| Compound | Case | Functional | Remark | Result |
|---|---|---|---|---|
| a-InGaZnO (In:Ga:Zn = 5:1:6) | O atom (bonded to 1 In and 3 Zn; 3.65 Å from the defect) at interstitial H (charge -1; as a hydroxyl; nearest metals Zn at 2.3 Å, In at 2.6 Å, In at 2.8 Å, Zn at 2.9 Å and In at 2.9 Å) | HSE06 on r2SCAN geometries | such values missed their lab check; a learned potential made the glass; it may ionize in a larger cell; metals trap two of the electrons, and in HSE06 such forms are almost never as stable as charge +1 | nuclear quadrupole coupling constant C_Q of ¹⁷O -2.78 MHz |
| amorphous InGaZnO4 of low density (5.53 g/cm³) | O atom (bonded to 2 Ga and 1 Zn; to 1 In, 2 Ga and 1 Zn without the defect; 3.38 Å from the defect) at interstitial H (charge -1; as H on metal; nearest metals In at 2.0 Å, In at 2.0 Å, Zn at 2.4 Å, Zn at 2.9 Å and In at 3.1 Å) | r2SCAN | such values missed their lab check; a learned potential made the glass; usually not the lowest form at this charge | nuclear quadrupole coupling constant C_Q of ¹⁷O 4.10 MHz; quadrupolar asymmetry 0.46 |
| a-InGaZnO (In:Ga:Zn = 3:1:2) | O atom (bonded to 3 In and 1 Zn; 3.53 Å from the defect) at an O vacancy (charge 0; the missing O was bonded to 3 In; nearest metals In at 1.8 Å, In at 1.8 Å, In at 2.1 Å, Ga at 3.6 Å and Zn at 3.7 Å) | LAK on r2SCAN geometries | such values missed their lab check; a learned potential made the glass | nuclear quadrupole coupling constant C_Q of ¹⁷O -1.54 MHz |
| a-InGaZnO (In:Ga:Zn = 2:1:1) | O atom (bonded to 3 In and 1 Zn; 3.45 Å from the defect) at an O vacancy (charge +2; the missing O was bonded to 2 In, 1 Ga and 1 Zn; nearest metals Zn at 2.2 Å, Ga at 2.4 Å, In at 2.4 Å, In at 2.6 Å and Zn at 3.5 Å) | HSE06 on r2SCAN geometries | such values missed their lab check; a learned potential made the glass | nuclear quadrupole coupling constant C_Q of ¹⁷O 2.04 MHz |
| a-InGaZnO (In:Ga:Zn = 2:1:3) | O atom (bonded to 2 In and 1 Zn at 1.92 to 2.08 Å), defect-free, quenched sample 2 | r2SCAN | such values missed their lab check; a learned potential made the glass | nuclear quadrupole coupling constant C_Q of ¹⁷O 5.07 MHz; quadrupolar asymmetry 0.49 |
| a-InGaZnO (In:Ga:Zn = 4:2:3) | O atom (bonded to 1 In and 3 Zn at 1.96 to 2.18 Å), defect-free, quenched sample 6 | r2SCAN | such values missed their lab check; a learned potential made the glass | nuclear quadrupole coupling constant C_Q of ¹⁷O 1.34 MHz; quadrupolar asymmetry 0.73 |
| a-InGaZnO (In:Ga:Zn = 1:1:4) | O atom (bonded to 1 In and 3 Zn; 3.89 Å from the defect) at interstitial H (charge +1; as a hydroxyl; nearest metals Zn at 2.5 Å, In at 2.6 Å, Ga at 2.7 Å, In at 2.8 Å and Zn at 2.9 Å) | LAK on r2SCAN geometries | such values missed their lab check; a learned potential made the glass | nuclear quadrupole coupling constant C_Q of ¹⁷O -1.27 MHz |
| glassy In₂O₃ | O atom (bonded to 3 In; 2.33 Å from the defect) at interstitial H (charge +1; as a hydroxyl; nearest metals In at 2.7 Å, In at 2.7 Å, In at 2.7 Å, In at 2.8 Å and In at 2.9 Å) | LAK on r2SCAN geometries | such values missed their lab check; a learned potential made the glass | nuclear quadrupole coupling constant C_Q of ¹⁷O 4.68 MHz |
| indium zinc oxide (amorphous, 2 In per 1 Zn) | O atom (bonded to 1 In and 3 Zn at 1.93 to 2.22 Å), defect-free, quenched sample 1 | LAK on r2SCAN geometries | such values missed their lab check; a learned potential made the glass | nuclear quadrupole coupling constant C_Q of ¹⁷O -2.31 MHz |
| a-InGaZnO (In:Ga:Zn = 1:1:2) | O atom (bonded to 2 In and 1 Ga at 1.85 to 2.20 Å), defect-free, quenched sample 4 | LAK on r2SCAN geometries | such values missed their lab check; a learned potential made the glass | nuclear quadrupole coupling constant C_Q of ¹⁷O 4.77 MHz |
| a-InGaZnO (In:Ga:Zn = 10:1:1) | O atom (bonded to 3 In and 1 Zn; 3.94 Å from the defect) at interstitial H (charge +1; as a hydroxyl; nearest metals In at 2.5 Å, In at 2.7 Å, Zn at 2.7 Å, In at 2.9 Å and In at 3.1 Å) | HSE06 on r2SCAN geometries | such values missed their lab check; a learned potential made the glass | nuclear quadrupole coupling constant C_Q of ¹⁷O -2.56 MHz |
| amorphous In-Zn oxide (In:Zn = 5:1) | O atom (bonded to 4 In; 2.52 Å from the defect) at interstitial H (charge -1; as H on metal; nearest metals In at 2.0 Å, In at 2.0 Å, In at 2.7 Å, In at 3.1 Å and In at 3.2 Å) | LAK on r2SCAN geometries | such values missed their lab check; a learned potential made the glass; usually not the lowest form at this charge; includes a lasting rearrangement of the glass | nuclear quadrupole coupling constant C_Q of ¹⁷O -2.19 MHz |
| glassy Ga₂O₃ | O atom (bonded to 4 Ga; 3.31 Å from the defect) at an O vacancy holding one H (charge +1; as H on metal; the missing O was bonded to 3 Ga; nearest metals Ga at 1.8 Å, Ga at 1.9 Å, Ga at 2.4 Å, Ga at 3.3 Å and Ga at 3.6 Å) | r2SCAN | such values missed their lab check; a learned potential made the glass; the sign means little, as η is near 1 | nuclear quadrupole coupling constant C_Q of ¹⁷O 2.66 MHz; quadrupolar asymmetry 0.97 |
| a-InGaZnO (In:Ga:Zn = 2:1:2) | O atom (bonded to 1 In and 3 Zn at 1.98 to 2.13 Å), defect-free, quenched sample 2 | r2SCAN with semicore states | such values missed their lab check; a learned potential made the glass; the sign means little, as η is near 1 | nuclear quadrupole coupling constant C_Q of ¹⁷O -2.92 MHz |
| a-InGaZnO (In:Ga:Zn = 1:2:1) | O atom (bonded to 2 In and 1 Ga; 3.68 Å from the defect) at an O vacancy holding two H (charge +2; as one H on metal and a hydroxyl; the missing O was bonded to 1 Ga and 3 Zn; nearest metals Zn at 1.8 Å, Zn at 1.9 Å, Zn at 2.1 Å, Ga at 2.4 Å and In at 3.4 Å) | HSE06 on r2SCAN geometries | such values missed their lab check; a learned potential made the glass | nuclear quadrupole coupling constant C_Q of ¹⁷O 6.16 MHz |
| amorphous In-Zn oxide (In:Zn = 1:2) | O atom (bonded to 3 In and 1 Zn at 2.09 to 2.30 Å), defect-free, quenched sample 2 | r2SCAN with semicore states | such values missed their lab check; a learned potential made the glass | nuclear quadrupole coupling constant C_Q of ¹⁷O -2.00 MHz |